First-principles data

| Compound | Space group | System | Functional | Remark | Result | expt. |
|---|---|---|---|---|---|---|
| Ba3LaLu2ScO9 | R3 | - | r²SCAN | - | energy of formation -3.45 eV per atom | - |
| YCu2O4 | C2/c | - | an independent-particle absorption spectrum (r2SCAN+U) | - | limiting solar efficiency of a film 100 nm thick 16.2 % | - |
| KNaTa2Si4O14 | Pc | - | r²SCAN | - | bulk modulus 88 GPa | - |
| MnSiP5 | Cm | - | GGA-PBEsol | - | shear modulus 111 GPa; Young's modulus 264 GPa | - |
| CdGa2GeAs4 | P2221 | - | r2SCAN+rVV10 | - | bulk modulus 68 GPa | - |
| Th4As5S3 | P4mm | - | r2SCAN+rVV10 | - | ratio of the second-greatest to the greatest of the three principal plasma energies 1; share of sunlight that a flat surface absorbs 50 %; transmittance of daylight through a film 10 nm thick 52 %; plasmonic quality −ε1/ε2 at 633 nm 0.00; reflectance at 633 nm 33 %; contrast of the reflectance between polarisations at 633 nm 4 points | - |
| orthorhombic antimony selenide | - | temperature: 600, bands: hse06, carriers: electrons, doping: 19 | phonons at Γ and the response to a field (r2SCAN+rVV10) | - | static permittivity, as AMSET was given it 72.2; polar phonon's effective energy 18 meV | - |
| Be3TeSe2 | I-4m2 | temperature: 300, grain: 20 | Boltzmann equation in PET-MAD, on a structure that the potential relaxed and DFT didn't | - | mean lattice thermal conductivity in grains of 20 nm at 300 K by the Boltzmann equation in a learned potential 7.01 W/(m K) | - |
| AgAl2Si2As5 | P21 | - | r²SCAN | - | shear modulus 40 GPa; Young's modulus 103 GPa | - |
| Sr2LaNbN4 | P-421c | - | r2SCAN with independent particles and HSE06's gap, where absorption reaches 1 per μm | - | photon energy at which absorption reaches 1 per μm 2.83 eV | - |
| Cs2Rb2Te3S3 | P1 | (1-11) surface | r2SCAN+rVV10 | - | surface energy 0.26 J/m² | - |
| Zn3TiSn2N6 | Pmc21 | - | HSE | - | calculated least direct gap 2.37 eV | - |
| rutile-type zirconia | P42/mnm | - | r²SCAN | - | energy of formation -3.68 eV per atom | ZrO2 (α, monoclinic, P21/c): formation enthalpy -263.04 kcal/mol, or -3.8022 eV/atom (single crystal, 298.15 K) |
| CsInO | Fmmm | - | r²SCAN | - | density 4.81 g/cm³; energy above competing phases 51 meV/atom; cohesive energy 3.19 eV/atom; states at Fermi level 0.08 per eV per atom | - |
| NdTeF | P4/nmm | - | HSE | 4f levels left out | calculated band gap 1.02 eV | - |
| NaCl-type thulium antimonide | - | - | r2SCAN+rVV10 | - | shear modulus 44.9 GPa; Young's modulus 111 GPa | - |
| Hf5BN4 | I4/m | - | r²SCAN | - | density 13.23 g/cm³; energy above competing phases -1 meV/atom; cohesive energy 7.43 eV/atom; states at Fermi level 0.23 per eV per atom | - |
| LiAlSiS4 | I222 | - | r²SCAN | - | volume 23.2 Å³ per atom | - |
| SrAl2Ge2 | Pnma | - | r²SCAN | - | net moment 0.00 μB per atom | - |
| CaHg2 | P6/mmm | - | r²SCAN | - | bulk modulus 46 GPa | - |
| Ba3Pd2S | Cmmm | temperature: 300 | Boltzmann equation in r2SCAN | without scattering by electrons; metallic, and in good metals electrons carry most of the heat; the lattice part leaves out scattering by electrons, so may be too high | mean lattice thermal conductivity at 300 K by the Boltzmann equation in r2SCAN 0.93 W/(m K); lattice thermal conductivity in its worst direction at 300 K by the Boltzmann equation in r2SCAN 0.56 W/(m K); ratio of the best direction's lattice thermal conductivity to the worst's at 300 K by the Boltzmann equation in r2SCAN 2.01 | - |
| AgHg2AlTe4 | I-42m | temperature: 300, bands: hse06, carriers: holes, doping: 19 | r2SCAN's bands fitted to HSE06's (with spin-orbit coupling) | - | band gap of the bands used, in HSE06 with spin-orbit coupling 0.74 eV | - |
| magnesium orthosilicate | I-42d | - | r²SCAN | - | bulk modulus 59 GPa | Mg2SiO4 (olivine): bulk modulus 128 GPa (isothermal) |
| Y6SbS6 | R-3 | - | r2SCAN, from the optical spectrum | - | plasma energy of the free electrons 3.77 eV | - |